DFT results

EAM (force field) run on tetragonal ZrTa [P4/nmm, No. 129] finished: elastic constant C44 = 71.68 GPa, Poisson's ratio (Hill average) = 0.350, longitudinal speed of sound in a polycrystal = 4.405 km/s, transverse speed of sound in a polycrystal = 2.117 km/s, elastic Debye temperature = 260.2 K
PBEsol run on KLi5Bi2 [P3m1] finished: elastic constant C44 = 6.95 GPa, Poisson's ratio (Hill average) = 0.217, longitudinal speed of sound in a polycrystal = 2.944 km/s, transverse speed of sound in a polycrystal = 1.769 km/s, elastic Debye temperature = 197.9 K
Stillinger-Weber (force field) run on Cd5SSeTe3 [R3m] finished: elastic constant C44 = 22.47 GPa, Poisson's ratio (Hill average) = 0.282, longitudinal speed of sound in a polycrystal = 3.740 km/s, transverse speed of sound in a polycrystal = 2.059 km/s, elastic Debye temperature = 218.2 K
HSE06 run on cubic ScHfIrCu [F-43m, No. 216] finished: elastic constant C44 = 70.55 GPa, Poisson's ratio (Hill average) = 0.338, longitudinal speed of sound in a polycrystal = 4.472 km/s, transverse speed of sound in a polycrystal = 2.213 km/s, elastic Debye temperature = 287.3 K